Calculated properties

| formula | symmetry | system | functional | remark | result |
|---|---|---|---|---|---|
| α-quartz SiO2(0001) hydroxylated with 9.7 geminal silanols per nm² | - | one impact of a neutral 25 eV Ar atom, 0 K slab, normal-incidence trajectory whose line lies 1.53 Å from O at the top and 1.77 Å from H 0.1 Å under the top, taken at the projectile's force maximum | RPBE on r²SCAN geometries | not checked against measurements; one trajectory, not a mean | potential energy change ΔE_pot from the resting slab and far-off projectile 10.90 eV |
| Nb2N | P-31m, No. 162 | O_i defect, O2 partial pressure of 1 bar, provided no compound precipitates | RPBE on rescaled r²SCAN geometries | not checked against measurements; beyond the dilute limit, so only a formal value | log10 of the equilibrium concentration of dissolved O in atoms per host atom at 100 °C 19.6; log10 of the equilibrium concentration of dissolved O in atoms per host atom at 400 °C 8.5; log10 of the equilibrium concentration of dissolved O in atoms per host atom at 800 °C 3.4 |
| bare W(110) | - | C atom (in C5H5; bonded to H and 2 C, and to W of the surface; C-C 1.47 to 1.49 Å, C-surface W 2.13 Å; one of 2 alike) of the adsorbed product of the step CoCp2 → Co(C5H5)* + C5H5*, coverage 0.88 per nm² | r²SCAN on r²SCAN+rVV10 geometries | the product may have lower forms | Bader effective charge of carbon in the ground state -0.25 e; final-state Bader charge of C, including the core-hole charge -1.20 e; adsorbate Bader electron gain in the core-hole state (overstates charge transfer) 0.89; range of initial-state C 1s core-level shifts among like atoms (max − min) 0.06 eV |
| reaction ZrBr4(g) + 13/6 [AlCl3]2(g) + 13/2 H2(g) → ZrAl3(s) + 4/3 AlBr3(g) + 13 HCl(g) | - | - | rev-vdW-DF2 | this method missed its lab check, putting depositions too far uphill | electronic contribution to the reaction energy 15.31 eV; Δ_rG at 200 °C, p_i = 1 bar for every gas 11.97 eV; Δ_rG at 300 °C, p_i = 1 bar for every gas 11.28 eV; Δ_rG at 400 °C, p_i = 1 bar for every gas 10.61 eV |